Computed values

compound & case & method & remark & result \\
\hline
ferroelectric Pca2_1 ZrO2(001) film sandwiched between Mo(110) electrodes under short-circuit conditions & 8 cation planes thick, bcc Mo strained to fit the film, abrupt single-domain model, polarization counted from cubic fluorite, with 1/2 O added and 1/2 H added for each outermost cation at its top interface, polarized toward the top interface, at the interface that the polarization points away from & r2SCAN+rVV10 & not checked against measurements & d(outermost film cations–first electrode plane) 2.79 Å; buckling of the interfacial electrode plane 0.29 Å; Bader charge per unit area of the electrode half nearer the interface 3.03 e/nm²; mean Bader charge on the outermost oxygen atoms of the film -1.25 e; max. height of film O above the film's terminating cation layer 1.50 Å \\
ferroelectric Pca2_1 HfO2(001) film sandwiched between W(110) electrodes under short-circuit conditions & 10 cation planes thick, bcc W strained to fit the film, abrupt single-domain model, polarization counted from cubic fluorite, at the interface that the polarization points toward & r2SCAN+rVV10 & not checked against measurements & d(outermost film cations–first electrode plane) 2.55 Å; buckling of the interfacial electrode plane 0.37 Å; Bader charge per unit area of the electrode half nearer the interface -0.14 e/nm²; mean Bader charge on the outermost oxygen atoms of the film -1.26 e; max. height of film O above the film's terminating cation layer 0.87 Å \\
ferroelectric Pca2_1 ZrO2(111) film sandwiched between Co(0001) electrodes under short-circuit conditions & 6 cation planes thick, hcp Co strained to fit the film, abrupt single-domain model, polarization counted from cubic fluorite, at the interface that the polarization points away from & r2SCAN+rVV10 & not checked against measurements; an electrode reconstructed & d(outermost film cations–first electrode plane) 2.79 Å; buckling of the interfacial electrode plane 0.35 Å; Bader charge per unit area of the electrode half nearer the interface 1.60 e/nm²; mean magnetic moment in the electrode's first plane 1.83 μB; mean Bader charge on the outermost oxygen atoms of the film -1.29 e; max. height of film O above the film's terminating cation layer 1.29 Å \\